Calculated properties

trigonal WMo3SeTe7 (P3m1, #156) (ε_biax = +0.75% in the (0001) plane) was studied in optB88-vdW, where its theoretical band gap equals 0.41 eV. zinc-blende magnesium selenide was studied in DFT-PBEsol, where its theoretical band gap equals 2.52 eV. In experiments on MgSe (F-43m), the band gap is 4.05 eV (zinc blende, 300 K).